First-principles data

formula	symmetry	case	functional	remark	result
pristine Ir(111) slab	-	band of the bend of CH bonded to two C and Pt (mixed with the C-C stretch of CH bonded to two C and Pt; the highest in wavenumber of 4 such; one mode per cell) at the reacting site after the step Pt(MeCp)Me3 → Pt(MeCp)Me2* + Me*, simulation cell of 1.0 nm²	rev-vdW-DF2	such values missed their lab check in r2SCAN+rVV10; other bonds also changed, which the equation doesn't show; the product may have lower forms	harmonic frequency 1329 cm⁻¹
pristine Mo(110) slab	-	band of the antisymmetric C-H stretch of CH3 bonded to Si (2 modes per cell) at the reacting site after the step SiMe3(NMe2) → SiMe3* + NMe2*, simulation cell of 1.1 nm²	r2SCAN+rVV10	such values missed their lab check in r2SCAN+rVV10; the product may have lower forms	harmonic band position averaged over modes with intensities as weights 3080 cm⁻¹; band position with Morse anharmonic correction 2952 cm⁻¹; harmonic frequency with H replaced by D 2277 cm⁻¹
bare α-Al2O3(0001) slab	-	band of the umbrella of CH3 bonded to Si (3 modes per cell) at the reacting site after the step SiMe3Cl → SiMe3* + Cl*, simulation cell of 1.4 nm²	rev-vdW-DF2	such values missed their lab check in r2SCAN+rVV10; other bonds also changed, which the equation doesn't show; the product may have lower forms	harmonic band position averaged over modes with intensities as weights 1232 cm⁻¹
amorphous SiO2 with 4.1 OH per nm²	-	band of the bend of OH bonded to Si (the higher in wavenumber of 2 such; one mode per cell) at the reacting site after the step O-H* + O-Ru(C5H5)* → (O)2Ru* + CpH (earlier: RuCp2 binds at O-H and loses Cp as CpH), 1.5 nm² cell	GGA-PBEsol	such values missed their lab check in r2SCAN+rVV10; one small patch, and a learned potential made the glass; the product may have lower forms	harmonic frequency 1107 cm⁻¹
Ge(111) with 100% of its topmost atoms present as Ge–H (one H each)	-	band of the symmetric C-H stretch of CH3 bonded to Si (3 modes per cell) at the reacting site after the step Ge-H* + SiMe3(NMe2) → Ge-SiMe3* + HNMe2, simulation cell of 1.2 nm²	rev-vdW-DF2	the product may have lower forms	harmonic band position averaged over modes with intensities as weights 2928 cm⁻¹
β-Si3N4(0001) (NH2: 6.0 nm⁻², NH: 6.0 nm⁻²)	-	band of the rock of NH2 bonded to Si (mixed with the antisymmetric Si-N stretch of NH bonded to two Si; the 3rd highest in wavenumber of 3 such; one mode per cell) at the reacting site before the step N-H* + N-Hf(NH2)3* → (N)2Hf(NH2)2* + NH3 (earlier: HfCl4 binds at N-H and loses Cl as HCl, then NH3 replaces the grafted group's Cl with NH2, releasing HCl (three times)), simulation cell of 1.5 nm²	rev-vdW-DF2	such values missed their lab check in r2SCAN+rVV10; less sure, as it couples to atoms that were held	harmonic frequency 866 cm⁻¹
GaAs	-	gallium–carbon complex (Ga_As–C_As), charge -1, Cs symmetry, local vibrational mode: the 3rd highest of 3	r2SCAN meta-GGA	the structure may be metastable in r2SCAN; a nearby empty level may soften the modes too much; may depend on the cell's size and k-points	harmonic vibrational frequency 557 cm⁻¹; vibrational frequency in the harmonic approximation with the defect's C labelled as ¹³C rather than ¹²C 537 cm⁻¹
Si(100)-p(2×2) (clean, buckled dimers)	-	band of the skeletal bend at N bonded to two C and Si (mixed with the motion of the slab's own bonds; one mode per cell) at the reacting site after the step HfCp(NMe2)3 → Hf(C5H5)(NMe2)2* + NMe2*, simulation cell of 1.2 nm²	GGA-PBEsol	the product may have lower forms	harmonic frequency 366 cm⁻¹
amorphous InGaZnO4 with 6.9 OH per nm²	-	band of the Ga-O stretch of OH bonded to Ga (one mode per cell) at the reacting site before the step O-H* + O-SiH2(NEt2)* → (O)2SiH2* + HNEt2 (earlier: SiH2(NEt2)2 binds at O-H and loses NEt2 as HNEt2), 1.2 nm² cell	r2SCAN+rVV10	such values missed their lab check in r2SCAN+rVV10; one small patch, and a learned potential made the glass	harmonic frequency 621 cm⁻¹
(2×2)-O/Ru(0001), 0.25 ML in hcp hollow sites	-	band of the Ru-O stretch of O bonded to Mo and Ru (one mode per cell) at the reacting site after the step MoO2Cl2 → MoO2Cl* + Cl*, simulation cell of 1.0 nm²	rev-vdW-DF2	such values missed their lab check in r2SCAN+rVV10; the product may have lower forms	harmonic frequency 350 cm⁻¹
wurtzite GaN	P63mc	Si on Ga's site next to a vacancy of Ga, charge -2, C1 symmetry, local vibrational mode: the highest of 6 found about its light atoms, mainly a stretch of N-Si	PBEsol at r2SCAN's lattice	the defect has a further local mode, which wasn't calculated	harmonic vibrational frequency 925 cm⁻¹
InP	-	oxygen interstitial (O_i), charge 0, C1 but nearly Cs symmetry, local vibrational mode: the 3rd highest of 5 found about its light atoms, mostly of atoms other than the defect's O	r2SCAN meta-GGA	the defect has a further local mode, which wasn't calculated; may lie within the host's longitudinal optical band	harmonic vibrational frequency 357 cm⁻¹; harmonic mode frequency ω (64-site supercell, Brillouin zone sampled at one point) 361 cm⁻¹
4H-SiC	P63mc, No. 186	fluorine–magnesium complex (F_i–Mg_Si), 4H polytype, charge 0, Cs symmetry, local vibrational mode: the 5th highest of 6, mostly of atoms other than the defect's F and Mg, in a phonon gap	r2SCAN meta-GGA	its lab check passed, but had no case like this	harmonic vibrational frequency 672 cm⁻¹; harmonic LVM frequency ω with ¹³C instead of ¹²C at one C neighbor 2.29 Å from the defect Mg atom 653 cm⁻¹
bixbyite In2O3	Ia-3, No. 206	tin–carbon complex (Sn_In–C_O), charge 0, C1 symmetry, local vibrational mode: the only one	HSE06 at r2SCAN's lattice	its lab check passed, but had no case like this	harmonic vibrational frequency 746 cm⁻¹
monoclinic HfO2	P21/c, No. 14	hydrogen–tungsten complex (H_i–W_Hf), charge 0, C1 symmetry, local vibrational mode: the 2nd highest of 3, a bend or wag of H across its bond to W	RPBE at r2SCAN's lattice	-	harmonic vibrational frequency 1218 cm⁻¹
AlN	-	nitrogen–boron complex (N_i–B_Al), charge +3, Cs symmetry, local vibrational mode: the 3rd highest of 5, shared by the defect's N and B	HSE06 at r2SCAN's lattice	the structure may be metastable in r2SCAN	harmonic vibrational frequency 1258 cm⁻¹